First-principles data

GaAlSbBi in P3m1, no. 156 (+1.5% isotropic strain within the (0001) plane) was studied in PW91, where its energy relative to the unstrained cell equals 4.343 meV/atom and its mean in-plane stress, positive in tension equals 1.402 GPa.

Within PW91, a free-standing 2D crystal of VS2 (vanadium(IV) sulfide) (remark: doubtful) is found to have a density of states within about 0.2 eV of the Fermi level of 0.755 states/eV per atom and a largest spin moment on one atom of 0.185 μB.

Within PET-OMAD-S (machine-learned potential), AuInS3 in Cc, no. 9 (+1.5% isotropic strain within the (001) plane) is found to have an energy relative to the unstrained cell of 1.406 meV/atom and a mean in-plane stress, positive in tension of 0.630 GPa.

Ge8S3Se4Te in Pm (+1.5% shear strain between [001] and [010]) was studied in PBE0@PBE, where its computed smallest direct gap equals 1.643 eV.